Computed values

LAK with a full core hole on r²SCAN geometries run on low-density amorphous InGaZnO4 (5.53 g/cm³), O atom (neighbours Ga at 1.83 Å (which has 5 O), In at 2.11 Å (6 O), In at 2.13 Å (5 O)), defect-free, melt-quenched sample 2, broadened by 1 eV, energy scale aligned to the experimental peak of ZnO (remark: such values missed their lab check; a learned potential made the glass) finished: photon energy at which the O K-edge absorption cross section first reaches 0.25 Mb = 531.75 eV, center of gravity of the O K-edge absorption from 528 to 548 eV = 538.54 eV, O K-edge XAS peak position (1st of 4 peaks) = 533.8 eV, hν at the 2nd of 4 O K-edge absorption maxima = 537.2 eV, hν at O K-edge XAS peak 3 of 4 = 539.7 eV, energy position of peak 4 of 4 in the O K-edge X-ray absorption near-edge structure = 544.9 eV